{"compound": "tetragonal ordered Ba0.5Sr0.5Ag2O2", "space_group": "I-4m2, #119", "method": "GGA-PBE", "remark": "doubtful: it includes the strain energy of another functional's geometry", "alloy formation enthalpy from the I41/amd parent compounds BaAg2O2 and SrAg2O2 [meV/atom]": 4.635}